compound & case & functional & remark & quadrupole coupling C_Q of ¹¹⁵In [MHz] \\
\hline
amorphous InGaZnO4 of low density (4.75 g/cm³) & In atom (bonded to 5 O; 3.96 Å from the defect) at an O vacancy holding one H (charge +1; as H on metal; the missing O was bonded to 1 In, 1 Ga and 1 Zn; nearest metals Zn at 1.8 Å, Ga at 2.2 Å, In at 2.2 Å, Ga at 3.2 Å and Zn at 3.7 Å) & HSE06 on r²SCAN geometries & such values missed their lab check, which had only other elements; a learned potential made the glass & 381 \\